First-principles data

The Se primary knock-on atom (PKA) in WSe2 (2H polytype, bonded to 3 W, 150-atom supercell at 0 K, r2SCAN+rVV10 lattice, recoil along [-1 0.24 0.76 0.03], 38° off a bond direction, passing 1.0 Å from the Se atom 3.1 Å ahead, single trajectory at 27.1 eV recoil) was studied in PBEsol on r2SCAN geometries (remark: not checked against measurements), where its energy stored in the relaxed damage equals 6.27 eV.
The Al primary knock-on atom (PKA) in AlSb (F-43m) (E_recoil = 7.57 eV, single run, T = 0 K, N = 144 atoms, CN = 4 (Sb), PKA direction [0.34 0.92 -1], 49° off the PKA→Sb bond vector, impact parameter b = 1.1 Å to Al 4.2 Å ahead) was studied in RPBE on r2SCAN geometries (remark: not checked against measurements), where its energy stored in the relaxed damage equals 3.89 eV.
The Te primary knock-on atom (PKA) in Sb2Te3 (tetradymite-type (R-3m), 3-fold Sb coordination of the PKA, 140 atoms, 0 K, r2SCAN+rVV10 lattice constants, PKA direction [0.09 0.91 -1 0.08] in four-index hexagonal notation, 16° from the nearest PKA→neighbour bond vector, passing 0.8 Å from the Sb atom 2.9 Å along its path, one run with E_PKA = 17.2 eV) was studied in PBEsol on r2SCAN geometries (remark: not checked against measurements), where its energy stored in the relaxed damage equals 1.00 eV.
A recoiling N atom in Si2N2O (sinoite structure, axes c < b < a, bonded to 3 Si, 200-atom cell at 0 K, kicked along [-0.36 -1 0.1], 69° from pointing at a bonded neighbour, on a line that passes 0.2 Å from the O atom 4.1 Å ahead) was studied in r2SCAN molecular dynamics (remark: not checked against measurements), where its energy stored in the relaxed damage (after a recoil of 17.2 eV) equals 9.94 eV.
Within r2SCAN molecular dynamics, the S primary knock-on atom (PKA) in WS2 (2H, 3-fold W-coordinated PKA, 150 atoms, T = 0 K, r2SCAN+rVV10 lattice constants, PKA direction [0.8 -1 0.2 -0.14] at 60° to a bond, impact parameter 1.4 Å on the S atom 2.8 Å ahead) (remark: not checked against measurements) is found to have an energy stored in the relaxed damage (after a recoil of 14.3 eV) of 6.51 eV.
Within r2SCAN molecular dynamics, a recoiling N atom in BN (F-43m) (bonded to 4 B, 184-atom cell at 0 K, kicked about 3° off [100], 52° from pointing at a bonded neighbour, on a line that passes 0.2 Å from the N atom 3.6 Å ahead) (remark: not checked against measurements) is found to have an energy stored in the relaxed damage (after a recoil of 29.7 eV) of 15.45 eV.
Within r2SCAN meta-GGA, the Al primary knock-on atom (PKA) in AlN (P63mc) (wurtzite phase, primary knock-on atom with 4 N nearest neighbors, 192-atom simulation cell, T = 0 K, initial velocity along [-0.73 1 -0.27 -0.28], 43° from the vector to a nearest neighbor, aimed 1.0 Å wide of the N atom 3.5 Å ahead, one 88.7 eV recoil event) (remark: not checked against measurements) is found to have an energy stored in the relaxed damage of 7.54 eV.
Within r2SCAN meta-GGA, the N primary knock-on atom (PKA) in GaN (P63mc) (wurtzite phase, primary knock-on atom with 4 Ga nearest neighbors, 192-atom simulation cell, T = 0 K, initial velocity along [0.45 -1 0.55 0.56], 32° from the vector to a nearest neighbor, aimed 1.0 Å wide of the Ga atom 1.6 Å ahead, one 15.7 eV recoil event) (remark: not checked against measurements) is found to have an energy stored in the relaxed damage of 7.48 eV.
Within PBEsol on r2SCAN geometries, the As primary knock-on atom (PKA) in AlAs (F-43m) (E_recoil = 46.9 eV, single run, T = 0 K, N = 144 atoms, CN = 4 (Al), PKA direction [-0.08 -1 -0.75], 33° off the PKA→Al bond vector, impact parameter b = 0.6 Å to As 4.0 Å ahead) (remark: not checked against measurements) is found to have an energy stored in the relaxed damage of 10.82 eV.
Within r2SCAN meta-GGA, the As primary knock-on atom (PKA) in InGaAs2 (CuAu-ordered zinc blende structure, bonded to 2 Ga and 2 In, 144-atom cell at 0 K, kicked along [1 -0.15 -0.7], 42° from pointing at a bonded neighbour, on a line that passes 1.1 Å from the As atom 4.2 Å ahead, one trajectory after a recoil of 15.7 eV) (remark: not checked against measurements) is found to have an energy stored in the relaxed damage of 5.70 eV.
Within RPBE on r2SCAN geometries, a recoiling O atom in HfO2 (monoclinic baddeleyite structure, axes a < b < c, β = 99°, bonded to 3 Hf, 192-atom cell at 0 K, kicked along [0.56 1 0.7], 55° from pointing at a bonded neighbour, on a line that passes 0.8 Å from the O atom 2.7 Å ahead, one trajectory after a recoil of 35.7 eV) (remark: not checked against measurements) is found to have an energy stored in the relaxed damage of 4.81 eV.
Within PBEsol on r2SCAN geometries, the P primary knock-on atom (PKA) in InP (F-43m) (PKA bonded to 4 In, 144-atom supercell, T = 0 K, recoil about 3° off [100] and 52° from the direction to a bonded neighbor, impact parameter 1.9 Å with the In atom 4.5 Å ahead, single trajectory at a PKA energy of 10.9 eV) (remark: not checked against measurements) is found to have an energy stored in the relaxed damage of 5.18 eV.